Relaxed structures from a DFT study of an ordered monolayer of the thiol C12H23F3S (R-SH → RS* + H*, R = 12,12,12-trifluorododecyl, H* on a surface anion) on bare GaN(10-10)

They can include metastable forms, forms that only their symmetry keeps from distorting, and reference structures, such as a clean host or a free molecule. Many lattices were held, and may come from another functional. Learned potentials proposed many of the starting structures, and made any amorphous part.

A slab (24 C, 6 F, 24 Ga, 46 H, 24 N and 2 S atoms), relaxed in rev-vdW-DF2 with the first 24 atoms held:
126
Lattice="8.3763 4.5474 0 -2.4687 4.5474 0 0 0 48" pbc="T T F"
N 0.464 2.475 1
N 3.256 3.991 1
N 6.048 5.507 1
Ga 1.319 0.9 1.248
Ga 4.111 2.416 1.248
Ga 6.903 3.932 1.248
Ga -1.228 2.262 1.797
Ga 1.564 3.777 1.797
Ga 4.356 5.293 1.797
N -2.155 3.97 1.881
N 0.637 5.486 1.881
N 3.429 7.002 1.881
N -0.935 1.723 3.729
N 1.857 3.239 3.729
N 4.649 4.754 3.729
Ga -0.011 0.02 3.779
Ga 2.781 1.536 3.779
Ga 5.573 3.052 3.779
Ga 0.163 3.03 4.622
Ga 2.955 4.546 4.622
N -0.769 4.747 4.649
Ga 5.747 6.062 4.622
N 2.023 6.263 4.649
N 4.815 7.778 4.649
Ga 1.401 0.767 6.521
Ga 4.177 2.27 6.513
N 0.459 2.483 6.527
Ga 6.979 3.8 6.503
N 3.232 3.978 6.482
N 6.068 5.521 6.476
Ga 4.348 5.305 7.345
Ga 7.135 6.82 7.449
N 3.429 7.021 7.399
Ga 1.559 3.797 7.471
N 0.616 5.51 7.459
N 6.206 8.542 7.453
N 4.673 4.728 9.143
Ga -0.002 0.02 9.282
Ga 3.058 7.538 9.262
N 1.877 3.242 9.37
Ga 0.391 6.096 9.351
N 7.41 6.256 9.351
Ga 3.004 4.657 10.149
N -0.76 4.738 10.179
Ga 5.661 6.019 10.191
N 2.051 6.266 10.224
N 4.813 7.768 10.162
Ga 0.161 3.016 10.285
H -0.939 5.074 11.141
H 4.614 8.051 11.133
S 4.722 4.889 12.088
H 1.17 4.642 12.427
S 0.256 2.366 12.453
H 3.137 6.613 12.646
C 0.982 3.887 13.212
C 3.939 6.109 13.212
H 5.232 7.862 13.163
H 1.962 3.606 13.632
H -0.898 4.742 13.835
C 4.862 7.116 13.891
H 3.457 5.481 13.981
H 3.373 1.926 14.112
C 0.077 4.485 14.283
H 5.761 6.616 14.292
H 5.601 3.648 14.601
H 7.547 5.193 14.921
C 0.698 5.734 14.911
C 4.089 7.818 15.012
H -0.123 3.728 15.065
H 1.681 5.481 15.351
H 1.312 2.094 15.555
C 7.297 4.427 15.681
H 3.157 3.805 15.834
H 3.815 7.067 15.781
C 2.293 1.826 15.987
H 5.795 8.621 16.089
H 5.484 5.369 16.393
C 2.938 3.057 16.623
H -1.038 2.486 16.717
C 6.467 5.057 16.8
H -0.39 5.626 16.777
H 3.922 2.779 17.047
H 1.099 3.984 17.295
C 7.132 6.254 17.475
H 6.239 4.286 17.564
H 2.958 5.675 17.558
C 2.084 3.702 17.713
H -0.257 1.407 17.875
H 5.291 7.125 18.205
C 2.74 4.927 18.347
H 1.871 2.954 18.502
H -1.303 4.316 18.51
C 6.288 6.85 18.6
H 3.726 4.639 18.762
H 0.921 5.885 19.033
H 5.283 2.983 19.319
C -1.452 3.521 19.267
C 1.898 5.573 19.447
H 6.101 6.07 19.366
H -0.441 3.263 19.634
H 7.543 4.309 20.056
C 2.592 6.769 20.094
H 1.673 4.823 20.227
H 0.874 1.57 20.34
C 6.091 8.616 20.423
H 3.574 6.444 20.486
H 3.311 3.273 20.845
C 0.796 0.756 21.083
C 4.261 2.863 21.23
H 5.276 4.791 21.177
H 5.958 7.824 21.186
H -0.648 5.076 21.415
C 5.075 3.974 21.893
H 7.334 6.089 21.968
H 1.531 6.648 21.98
F 0.86 3.441 22.139
H 6.049 3.583 22.233
C -0.032 1.23 22.278
F 3.181 5.103 22.826
H -0.15 0.424 23.022
C 0.587 2.396 23.002
C 4.427 4.598 23.102
F 1.768 2.072 23.599
F 5.173 5.659 23.568
F -0.235 2.9 23.967
F 4.286 3.723 24.131

A slab (24 C, 6 F, 24 Ga, 46 H, 24 N and 2 S atoms), relaxed in rev-vdW-DF2 with the first 24 atoms held:
126
Lattice="8.3763 4.5474 0 -2.4687 4.5474 0 0 0 48" pbc="T T F"
N 0.464 2.475 1
N 3.256 3.991 1
N 6.048 5.507 1
Ga 1.319 0.9 1.248
Ga 4.111 2.416 1.248
Ga 6.903 3.932 1.248
Ga -1.228 2.262 1.797
Ga 1.564 3.777 1.797
Ga 4.356 5.293 1.797
N -2.155 3.97 1.881
N 0.637 5.486 1.881
N 3.429 7.002 1.881
N -0.935 1.723 3.729
N 1.857 3.239 3.729
N 4.649 4.754 3.729
Ga -0.011 0.02 3.779
Ga 2.781 1.536 3.779
Ga 5.573 3.052 3.779
Ga 0.163 3.03 4.622
Ga 2.955 4.546 4.622
N -0.769 4.747 4.649
Ga 5.747 6.062 4.622
N 2.023 6.263 4.649
N 4.815 7.778 4.649
Ga 1.394 0.764 6.509
Ga 4.187 2.28 6.513
N 0.475 2.486 6.491
Ga 6.977 3.79 6.517
N 3.244 3.991 6.504
N 6.039 5.505 6.494
Ga -1.227 2.281 7.39
N -2.159 3.995 7.427
Ga 4.336 5.304 7.423
N 0.624 5.51 7.44
N 3.409 7.023 7.442
Ga 1.554 3.791 7.454
N -0.914 1.706 9.244
Ga 2.789 1.537 9.274
N 1.846 3.235 9.324
N 4.651 4.736 9.306
Ga 3.16 7.596 9.329
Ga 5.867 9.066 9.305
Ga 5.707 6.183 9.988
N -0.759 4.735 10.155
N 2.037 6.235 10.161
N 4.821 7.78 10.221
Ga 0.138 2.998 10.267
Ga 2.965 4.528 10.288
H -0.943 5.058 11.118
H 1.85 6.587 11.12
H 5.464 4.948 12.343
S 0.008 2.247 12.401
S 3.277 3.817 12.414
H 0.336 4.642 12.65
H 4.225 6.974 12.857
C 4.643 4.849 13.083
C -0.159 3.872 13.264
H -1.233 4.121 13.32
C 4.222 6.207 13.655
H 5.058 4.22 13.887
H 3.181 6.137 14.025
H 0.648 6.058 14.403
H 1.55 3.652 14.55
H 6.194 6.62 14.461
C 0.485 3.922 14.642
H 7.455 4.236 14.689
C 5.143 6.621 14.81
C 0.348 5.344 15.196
H 0.02 3.184 15.321
H 1.751 1.017 15.4
C 4.807 7.978 15.43
H 5.084 5.843 15.597
H 6.194 3.466 15.667
H 3.728 3.213 16.1
H 2.249 5.436 16.225
C 1.18 5.628 16.443
H -0.348 1.325 16.541
H -1.694 3.615 16.499
C 5.601 8.264 16.706
C 3.474 2.52 16.928
H 2.404 2.702 17.151
H 0.905 4.927 17.256
C 7.804 5.099 17.302
H 6.726 5.206 17.53
H 5.367 7.487 17.461
H 4.35 5.008 17.84
H 2.917 7.254 17.929
C 4.313 2.864 18.156
H -1.144 5.257 18.332
H 0.252 2.988 18.384
C 0.248 0.833 18.562
C 4.099 4.294 18.65
H 3.022 4.449 18.861
H 1.603 6.706 18.975
C 0.015 2.224 19.152
H 0.017 0.065 19.327
H -1.06 2.353 19.381
H 5.987 4.48 19.699
H 5.025 6.779 19.691
C 4.908 4.625 19.903
H 1.917 2.343 20.179
H 0.905 4.648 20.209
C 0.844 2.492 20.408
C 4.666 6.037 20.431
H 3.58 6.21 20.529
H 4.652 3.897 20.694
C 0.64 3.898 20.977
H 0.594 1.746 21.187
H -0.427 4.053 21.215
H 5.496 8.455 21.599
H 6.427 6.116 21.702
C 5.338 6.287 21.782
F 1.609 6.498 21.919
H 2.555 3.999 22.014
C 1.483 4.126 22.234
C 5.081 7.704 22.293
H 3.999 7.897 22.382
H 4.961 5.56 22.524
C 1.319 5.493 22.835
H 1.223 3.399 23.019
F 0.048 5.741 23.266
C 5.685 7.969 23.649
F -1.342 3.162 23.671
F 2.153 5.698 23.892
F 7.997 4.729 24.021
F 5.123 7.201 24.626

A slab (24 C, 6 F, 24 Ga, 46 H, 24 N and 2 S atoms), relaxed in rev-vdW-DF2 with the first 24 atoms held:
126
Lattice="-8.053 1.5158 0 -0.3234 -6.0632 0 0 0 48" pbc="T T F"
N -2.652 -5.104 1
N -7.912 -2.072 1
N -5.12 -0.557 1
Ga -7.057 -3.647 1.248
Ga -4.265 -2.131 1.248
Ga -1.473 -0.616 1.248
Ga -1.551 -3.802 1.797
Ga -6.812 -0.77 1.797
Ga -4.02 0.746 1.797
N -5.271 -3.609 1.881
N -2.479 -2.093 1.881
N -7.74 0.939 1.881
N -1.259 -4.341 3.729
N -6.519 -1.309 3.729
N -3.727 0.207 3.729
Ga -0.334 -6.043 3.779
Ga -5.595 -3.012 3.779
Ga -2.803 -1.496 3.779
Ga -2.953 -4.549 4.622
N -6.677 -4.348 4.649
N -3.885 -2.832 4.649
Ga -8.214 -1.517 4.622
N -1.093 -1.316 4.649
Ga -5.422 -0.001 4.622
N -2.637 -5.097 6.483
Ga -6.988 -3.778 6.514
Ga -4.191 -2.269 6.512
N -7.918 -2.062 6.523
Ga -1.397 -0.756 6.511
N -5.136 -0.559 6.478
Ga -4.357 -5.294 7.364
N -5.297 -3.579 7.429
N -2.477 -2.08 7.419
Ga -1.564 -3.793 7.455
Ga -6.81 -0.753 7.454
N -7.755 0.966 7.458
N -3.712 0.18 9.156
Ga -0.337 -6.051 9.297
Ga -5.535 -3.001 9.313
Ga -2.841 -1.554 9.278
N -6.497 -1.293 9.342
N -1.277 -4.353 9.375
Ga -3.091 -4.5 10.156
N -6.66 -4.38 10.174
N -3.89 -2.813 10.21
N -1.105 -1.331 10.177
Ga -5.328 0.018 10.21
Ga -8.205 -1.518 10.28
H -6.823 -4.014 11.129
H -1.303 -1.033 11.144
S -3.794 0.263 12.086
S -7.448 -1.952 12.375
H -4.901 -3.602 12.762
H -2.502 -2.366 13.062
H -1.447 -4.528 13.159
C -4.752 -4.564 13.282
H -6.547 1.055 13.285
C -0.82 -3.686 13.504
H -1.073 -1.537 13.712
C -1.683 -2.455 13.799
H -3.936 -4.434 14.013
C -5.696 1.029 13.99
H -5.59 -0.027 14.295
H -0.343 -4.012 14.441
H -6.365 -3.105 14.908
H -4.21 -1.752 14.908
H -0.417 -6.025 15.172
C -6.331 -4.17 15.212
C -2.236 -2.573 15.223
H -2.601 -3.609 15.382
H -3.025 -0.565 15.472
C -3.359 -1.614 15.601
C -7.641 -4.549 15.904
H -5.498 -4.25 15.938
H -1.395 -2.45 15.936
H -7.267 0.462 16.243
H -7.928 -2.585 16.768
H -5.839 -1.14 16.803
H -2.067 -5.316 16.957
C -3.814 -1.849 17.042
C -7.967 -3.645 17.092
H -4.092 -2.916 17.155
H -4.714 0.084 17.415
C -4.987 -0.986 17.494
C -1.277 -5.438 17.724
H -2.958 -1.688 17.726
H -7.177 -3.752 17.861
H -1.001 -0.434 18.044
H -1.498 -3.475 18.605
H -7.436 -0.514 18.713
H -3.746 -4.555 18.797
C -1.581 -4.535 18.917
C -5.431 -1.298 18.922
H -5.732 -2.363 18.979
C -6.583 -0.425 19.415
H -6.274 0.639 19.39
C -2.955 -4.775 19.541
H -4.57 -1.187 19.609
H -0.803 -4.688 19.691
H -2.735 0.216 19.796
H -3.059 -2.868 20.565
H -0.982 -1.479 20.604
C -3.178 -3.942 20.802
H -5.344 -3.782 20.822
H -7.367 -1.846 20.84
C -7.048 -0.788 20.823
C -0.139 -1.42 21.317
H -7.864 1.15 21.338
C -4.537 -4.175 21.466
H -2.381 -4.191 21.527
H -6.198 -0.714 21.528
H -4.384 0.804 21.572
F -2.779 -0.856 22.344
H -1.007 -2.865 22.704
C -0.623 -1.832 22.71
C -4.606 -3.516 22.846
H -4.514 -2.421 22.773
F -6.991 -3.35 22.892
C -1.724 -0.955 23.237
H -7.856 -0.278 23.444
F -1.644 -5.73 23.471
H -3.784 -3.874 23.489
C -5.885 -3.797 23.582
F -5.761 0.921 23.789
F -2.253 -1.421 24.403
F -5.926 -3.199 24.805

A slab (12 C, 3 F, 16 Ga, 23 H, 16 N and 1 S atoms), relaxed in rev-vdW-DF2 with the first 16 atoms held:
71
Lattice="5.5842 3.0316 0 -2.4687 4.5474 0 0 0 48" pbc="T T F"
N 0.464 2.475 1
N 3.256 3.991 1
Ga 1.319 0.9 1.248
Ga 4.111 2.416 1.248
Ga -1.228 2.262 1.797
Ga 1.564 3.777 1.797
N -2.155 3.97 1.881
N 0.637 5.486 1.881
N -0.935 1.723 3.729
N 1.857 3.239 3.729
Ga -0.011 0.02 3.779
Ga 2.781 1.536 3.779
Ga 0.163 3.03 4.622
Ga 2.955 4.546 4.622
N -0.769 4.747 4.649
N 2.023 6.263 4.649
Ga 1.395 0.761 6.514
Ga 4.187 2.276 6.518
N 0.465 2.477 6.491
N 3.252 3.995 6.501
Ga -1.228 2.287 7.409
Ga 1.542 3.792 7.416
N -2.163 3.999 7.434
N 0.617 5.509 7.438
N -0.91 1.716 9.283
N 1.851 3.217 9.3
Ga 0.358 6.079 9.323
Ga 3.089 7.56 9.319
Ga 2.893 4.674 9.949
N -0.752 4.723 10.155
N 2.024 6.269 10.209
Ga 0.165 3.017 10.284
H -0.958 5.05 11.118
S 0.337 2.222 12.383
H 2.612 3.104 12.443
H 1.304 5.237 12.571
C 1.729 3.174 13.111
C 1.423 4.621 13.483
H 4.799 2.732 13.807
H 3.511 5.085 13.83
H 1.994 2.601 14.016
H 0.458 4.663 14.021
C 2.544 5.197 14.354
C 2.356 6.665 14.727
H -1.15 4.034 15.142
H 0.042 1.695 15.183
H 3.845 2.256 15.223
H 2.626 4.592 15.279
C -2.126 4.149 15.65
C 0.154 1.055 16.079
H 2.242 1.538 16.378
H 1.001 3.7 16.626
H 4.784 4.182 16.634
H 3.514 6.54 16.553
C 1.295 1.574 16.951
C 1.075 2.993 17.474
H 1.438 0.893 17.808
H 3.156 3.367 17.915
H 0.097 3.046 17.992
H 1.923 5.568 18.113
C 2.179 3.44 18.429
C 1.992 4.861 18.96
H 2.231 2.735 19.28
H 4.111 5.194 19.342
F 5.451 3.051 19.385
H 1.037 4.931 19.511
C 3.149 5.265 19.876
C 3.048 6.667 20.4
H 3.216 4.597 20.749
F -1.454 3.982 21.163
F 1.935 6.868 21.175

A slab (12 C, 3 F, 16 Ga, 23 H, 16 N and 1 S atoms), relaxed in rev-vdW-DF2 with the first 16 atoms held:
71
Lattice="5.5842 3.0316 0 -2.4687 4.5474 0 0 0 48" pbc="T T F"
N 0.464 2.475 1
N 3.256 3.991 1
Ga 1.319 0.9 1.248
Ga 4.111 2.416 1.248
Ga -1.228 2.262 1.797
Ga 1.564 3.777 1.797
N -2.155 3.97 1.881
N 0.637 5.486 1.881
N -0.935 1.723 3.729
N 1.857 3.239 3.729
Ga -0.011 0.02 3.779
Ga 2.781 1.536 3.779
Ga 0.163 3.03 4.622
Ga 2.955 4.546 4.622
N -0.769 4.747 4.649
N 2.023 6.263 4.649
Ga 1.395 0.76 6.514
Ga 4.187 2.275 6.519
N 0.465 2.476 6.491
N 3.252 3.994 6.503
Ga -1.227 2.286 7.41
Ga 1.542 3.791 7.417
N -2.162 3.997 7.435
N 0.617 5.508 7.439
N -0.908 1.714 9.285
N 1.851 3.215 9.303
Ga 0.359 6.077 9.325
Ga 3.09 7.558 9.322
Ga 2.896 4.671 9.952
N -0.749 4.721 10.159
N 2.025 6.266 10.209
Ga 0.167 3.014 10.287
H -0.956 5.047 11.122
S 0.294 2.234 12.396
H 3.387 1.943 12.593
H 2.007 3.992 12.558
C 1.688 3.144 13.194
C 2.861 2.224 13.525
H 3.114 6.291 13.883
H -0.001 5.833 13.963
H 1.273 3.59 14.113
H 4.198 3.835 14.082
C 3.843 2.877 14.501
C 2.576 6.536 14.819
H 2.221 5.571 15.232
H 0.872 0.505 15.348
H -0.426 2.763 15.356
H 3.312 3.128 15.441
C -2.032 4.144 15.807
C -0.912 3.202 16.248
H 0.645 4.675 16.556
H 5.469 2.979 16.702
H 4.23 5.378 16.796
H 1.729 2.43 16.869
C 0.135 3.878 17.133
C 1.18 2.916 17.698
H -0.373 4.39 17.97
H 2.657 4.441 18.104
H 0.668 2.096 18.238
H 3.797 2.204 18.37
C 2.166 3.606 18.639
C 3.237 2.669 19.201
H 1.608 4.066 19.476
H 4.677 4.26 19.58
F 3.625 6.578 19.654
H 2.757 1.847 19.761
C 4.204 3.422 20.118
C 2.851 7.123 20.658
H 3.676 3.853 20.983
F -1.877 4.808 21.449
F 2.406 6.068 21.412

A slab (12 C, 3 F, 16 Ga, 23 H, 16 N and 1 S atoms), relaxed in rev-vdW-DF2 with the first 16 atoms held:
71
Lattice="5.5842 3.0316 0 -2.4687 4.5474 0 0 0 48" pbc="T T F"
N 0.464 2.475 1
N 3.256 3.991 1
Ga 1.319 0.9 1.248
Ga 4.111 2.416 1.248
Ga -1.228 2.262 1.797
Ga 1.564 3.777 1.797
N -2.155 3.97 1.881
N 0.637 5.486 1.881
N -0.935 1.723 3.729
N 1.857 3.239 3.729
Ga -0.011 0.02 3.779
Ga 2.781 1.536 3.779
Ga 0.163 3.03 4.622
Ga 2.955 4.546 4.622
N -0.769 4.747 4.649
N 2.023 6.263 4.649
Ga 1.382 0.76 6.513
Ga 4.197 2.279 6.518
N 0.436 2.467 6.491
N 3.279 4.006 6.498
Ga 1.554 3.791 7.356
N 0.619 5.499 7.404
Ga -1.236 2.283 7.478
N -2.164 4.005 7.47
N 1.862 3.21 9.16
Ga 0.376 6.087 9.265
N -0.926 1.72 9.434
Ga 3.059 7.541 9.359
Ga 0.239 3.084 10.203
Ga 2.835 4.571 10.169
N -0.762 4.746 10.18
N 2.001 6.247 10.215
H -0.893 5.06 11.152
S 1.714 3.359 12.134
H 0.895 5.622 12.3
C 1.223 4.877 13.04
H 3.306 5.441 13.127
H 4.52 2.974 13.425
H 0.393 4.635 13.722
C 2.425 5.432 13.801
C 2.18 6.858 14.301
H 2.685 4.763 14.642
H 0.081 1.89 14.687
H -1.307 4.198 14.654
H 3.694 2.357 14.86
C -2.268 4.336 15.184
C 0.061 1.253 15.594
H 2.144 1.534 16.106
H 1.096 3.816 16.069
H 4.652 4.445 16.06
H 3.39 6.737 16.092
C 1.151 1.71 16.562
C 1.033 3.177 16.972
H 0.028 3.36 17.401
H 2.128 5.704 17.443
H 1.127 1.075 17.47
H 3.101 3.393 17.573
C 2.094 3.61 17.983
C 2 5.088 18.355
H 0.984 5.303 18.73
H 1.993 2.996 18.899
H 5.414 3.088 18.913
H 4.05 5.352 19.024
C 3.025 5.512 19.406
C 2.851 6.98 19.797
H 4.319 2.605 20.227
H 2.918 4.881 20.306
F -0.434 4.25 20.387
C -1.731 4.432 20.812
F 0.601 1.226 21.059
F -1.842 3.788 22.007

A slab (24 C, 6 F, 40 Ga, 46 H, 40 N and 2 S atoms), relaxed in rev-vdW-DF2 with the first 40 atoms held:
158
Lattice="-2.1454 10.6106 0 -8.053 1.5158 0 0 0 48" pbc="T T F"
N -2.328 0.959 1
N -7.589 3.991 1
N -4.797 5.507 1
N -2.005 7.022 1
N -7.266 10.054 1
Ga -6.734 2.416 1.248
Ga -3.942 3.932 1.248
Ga -1.15 5.448 1.248
Ga -6.411 8.479 1.248
Ga -3.619 9.995 1.248
Ga -1.228 2.262 1.797
Ga -6.489 5.293 1.797
Ga -3.697 6.809 1.797
Ga -8.957 9.841 1.797
Ga -6.165 11.357 1.797
N -4.948 2.455 1.881
N -2.155 3.97 1.881
N -7.416 7.002 1.881
N -4.624 8.518 1.881
N -9.885 11.549 1.881
N -0.935 1.723 3.729
N -6.196 4.754 3.729
N -3.404 6.27 3.729
N -8.665 9.302 3.729
N -5.873 10.818 3.729
Ga -0.011 0.02 3.779
Ga -5.272 3.052 3.779
Ga -2.48 4.567 3.779
Ga -7.74 7.599 3.779
Ga -4.948 9.115 3.779
Ga -2.63 1.514 4.622
N -6.354 1.715 4.649
N -3.561 3.231 4.649
Ga -7.89 4.546 4.622
Ga -5.098 6.062 4.622
N -8.822 6.263 4.649
Ga -2.306 7.578 4.622
N -6.03 7.778 4.649
N -3.238 9.294 4.649
Ga -7.567 10.609 4.622
N -2.321 0.959 6.49
Ga -6.662 2.281 6.522
Ga -3.862 3.793 6.514
N -7.601 3.997 6.502
Ga -1.072 5.302 6.525
N -4.797 5.506 6.486
N -2.008 7.024 6.512
Ga -6.341 8.345 6.509
Ga -3.534 9.851 6.525
N -7.267 10.062 6.491
Ga -4.019 0.776 7.397
Ga -1.249 2.266 7.438
N -4.952 2.487 7.43
N -2.173 3.99 7.447
Ga -6.493 5.317 7.4
Ga -3.725 6.816 7.416
N -7.422 7.036 7.445
N -4.649 8.53 7.426
Ga -8.968 9.881 7.397
N -9.898 11.587 7.448
N -5.853 10.81 9.245
N -0.957 1.708 9.338
Ga -5.292 3.016 9.31
Ga -2.428 4.555 9.334
N -6.18 4.75 9.26
N -3.421 6.236 9.307
Ga -7.752 7.549 9.333
Ga -4.904 9.118 9.294
N -8.627 9.286 9.323
Ga -8.046 1.524 9.402
Ga -2.38 7.7 9.938
Ga -7.944 4.666 9.99
Ga -7.602 10.773 10.001
N -6.35 1.743 10.219
N -3.55 3.21 10.174
N -8.819 6.271 10.227
N -6.011 7.775 10.186
N -3.243 9.287 10.165
Ga -2.652 1.477 10.305
Ga -5.117 6.038 10.277
H -3.738 3.543 11.135
H -6.168 8.093 11.154
H -3.584 7.837 12.203
S -2.829 0.59 12.374
S -5.185 5.167 12.362
H -1.644 3.447 12.471
H -2.119 9.741 13.009
H -3.885 2.634 13.222
H -2.737 6.622 13.203
C -3.569 7.352 13.198
H -5.738 7.336 13.301
C -4.895 6.635 13.423
C -2.978 2.059 13.472
C -1.736 2.948 13.456
H -8.499 6.927 13.532
H -0.832 2.32 13.573
C -2.082 9.279 14.014
H -9.24 10.14 14.037
H -6.466 2.601 14.081
C -3.342 8.444 14.242
H -4.217 9.121 14.241
H -2.674 4.639 14.433
H -3.132 1.637 14.48
C -1.762 4.022 14.547
H -4.954 6.255 14.456
C -8.576 6.435 14.524
H -7.673 5.799 14.613
H -7.158 8.857 14.72
H -0.675 0.439 14.992
H -5.704 1.391 15.127
C -6.57 2.078 15.052
C -10.009 11.878 15.083
H -3.3 7.987 15.249
H -5.002 4.367 15.367
H -1.841 3.537 15.54
H -1.389 6.643 15.517
C -8.572 7.486 15.636
C -7.29 8.317 15.68
H -6.421 7.634 15.764
H -5.788 10.646 15.936
H -7.373 3.799 16.085
H -2.05 9.894 16.081
C -6.533 3.086 16.202
C -5.228 3.87 16.329
H -4.388 3.171 16.51
H -8.706 6.984 16.612
H -3.799 6.276 16.678
C -7.239 9.317 16.834
H -8.085 10.027 16.752
H -5.075 9.377 16.93
C -5.921 10.089 16.884
H -2.187 1.743 17.174
H -6.727 2.554 17.154
H -6.146 5.586 17.271
C -5.291 4.905 17.453
C -4.016 5.733 17.616
H -3.149 5.073 17.798
F -2.65 8.347 17.842
H -7.392 8.78 17.79
H -4.513 1.18 18.001
C -2.346 1.188 18.116
C -5.829 11.059 18.061
H -1.522 0.458 18.195
F -8.745 5.137 18.278
H -5.522 4.392 18.406
H -5.013 7.407 18.594
C -4.155 6.734 18.765
C -2.944 7.606 18.963
H -5.98 10.503 19.006
H -3.078 2.924 19.219
C -2.287 2.158 19.297
F -1.819 6.889 19.26
C -0.977 2.891 19.409
F -7.969 3.561 19.6
H -4.334 6.213 19.72
F -3.121 8.507 19.981
H -2.437 1.626 20.251
F -0.968 3.776 20.453

A slab (24 C, 6 F, 40 Ga, 46 H, 40 N and 2 S atoms), relaxed in rev-vdW-DF2 with the first 40 atoms held:
158
Lattice="-2.1454 10.6106 0 -8.053 1.5158 0 0 0 48" pbc="T T F"
N -2.328 0.959 1
N -7.589 3.991 1
N -4.797 5.507 1
N -2.005 7.022 1
N -7.266 10.054 1
Ga -6.734 2.416 1.248
Ga -3.942 3.932 1.248
Ga -1.15 5.448 1.248
Ga -6.411 8.479 1.248
Ga -3.619 9.995 1.248
Ga -1.228 2.262 1.797
Ga -6.489 5.293 1.797
Ga -3.697 6.809 1.797
Ga -8.957 9.841 1.797
Ga -6.165 11.357 1.797
N -4.948 2.455 1.881
N -2.155 3.97 1.881
N -7.416 7.002 1.881
N -4.624 8.518 1.881
N -9.885 11.549 1.881
N -0.935 1.723 3.729
N -6.196 4.754 3.729
N -3.404 6.27 3.729
N -8.665 9.302 3.729
N -5.873 10.818 3.729
Ga -0.011 0.02 3.779
Ga -5.272 3.052 3.779
Ga -2.48 4.567 3.779
Ga -7.74 7.599 3.779
Ga -4.948 9.115 3.779
Ga -2.63 1.514 4.622
N -6.354 1.715 4.649
N -3.561 3.231 4.649
Ga -7.89 4.546 4.622
Ga -5.098 6.062 4.622
N -8.822 6.263 4.649
Ga -2.306 7.578 4.622
N -6.03 7.778 4.649
N -3.238 9.294 4.649
Ga -7.567 10.609 4.622
N -2.318 0.958 6.481
Ga -6.667 2.28 6.52
Ga -3.864 3.794 6.513
N -7.604 4 6.512
N -4.798 5.506 6.488
Ga -9.123 6.82 6.528
N -1.997 7.029 6.521
Ga -6.343 8.342 6.509
Ga -3.531 9.849 6.523
N -7.278 10.051 6.476
Ga -4.035 0.771 7.361
Ga -1.254 2.262 7.438
N -4.957 2.488 7.419
Ga -6.493 5.322 7.41
Ga -3.714 6.811 7.414
N -4.642 8.518 7.409
Ga -8.952 9.885 7.433
N -2.174 3.988 7.452
N -7.424 7.04 7.457
N -9.898 11.586 7.451
N -5.871 10.787 9.154
Ga -5.312 3.002 9.298
Ga -2.427 4.554 9.338
N -6.177 4.752 9.273
N -3.413 6.237 9.311
Ga -7.757 7.562 9.349
Ga -4.902 9.112 9.262
N -0.964 1.69 9.368
N -8.605 9.312 9.372
Ga -10.17 12.117 9.405
Ga -7.945 4.661 10
Ga -2.369 7.706 9.951
Ga -2.704 1.437 10.206
N -6.351 1.749 10.234
N -3.556 3.193 10.162
N -8.819 6.264 10.236
N -6.006 7.778 10.18
N -3.252 9.288 10.171
Ga -7.535 10.774 10.168
Ga -5.111 6.05 10.28
H -3.744 3.515 11.125
H -6.149 8.107 11.146
S -5.75 10.893 12.084
H -3.845 8.147 12.308
S -5.094 5.231 12.391
H -2.355 2.933 12.531
H -4.718 2.25 12.992
H -2.834 7.002 13.229
H -2.724 10.242 13.248
C -3.877 1.613 13.316
C -3.757 7.613 13.272
H -5.899 7.282 13.414
C -2.586 2.413 13.48
H -1.614 5.009 13.489
C -4.961 6.703 13.487
H -1.744 1.721 13.657
H -9.619 10.697 14.062
C -2.542 9.69 14.19
H -4.158 1.118 14.26
H -7.536 3.285 14.358
H -8.586 5.46 14.39
C -3.648 8.651 14.393
H -3.606 3.995 14.548
C -1.502 4.476 14.454
H -4.93 6.275 14.502
H -4.617 9.182 14.481
C -2.638 3.461 14.591
H -8.655 8.677 14.556
H -6.333 2.24 15.111
C -7.34 2.674 15.261
H -7.464 7.611 15.31
H -3.492 8.134 15.36
C -2.468 10.65 15.378
H -1.322 0.494 15.536
C -8.456 8.077 15.466
H -2.589 2.967 15.58
H -6.62 5.382 15.589
C -1.466 5.473 15.608
H -2.46 5.952 15.708
H -7.716 10.807 15.756
H -5.333 4.348 16.225
H -6.41 9.749 16.319
H -2.267 10.07 16.299
C -6.35 4.73 16.441
C -7.336 3.565 16.504
H -1.303 4.927 16.556
C -7.412 10.14 16.585
H -8.355 3.963 16.67
C -8.409 8.988 16.69
H -5.618 7.421 16.865
H -9.419 9.399 16.878
H -4.521 2.232 17.054
H -7.113 2.943 17.394
H -4.322 6.342 17.415
H -3.196 1.123 17.462
H -8.171 8.376 17.583
C -6.315 5.556 17.727
C -5.327 6.722 17.668
C -4.177 1.496 17.802
H -7.33 5.937 17.949
C -7.312 10.945 17.88
F -4.343 9.447 17.996
F -3.298 4.263 18.225
H -8.315 11.325 18.156
H -6.047 4.896 18.574
H -7.01 10.268 18.702
F -1.739 2.856 18.872
F -2.941 8.045 18.939
C -5.262 7.474 19
C -4.211 8.551 19.03
C -4.017 2.181 19.161
C -3.006 3.295 19.158
H -6.229 7.954 19.229
H -4.973 2.612 19.503
H -5.031 6.784 19.828
H -3.688 1.456 19.925
F -4.258 9.288 20.186
F -2.937 3.935 20.367
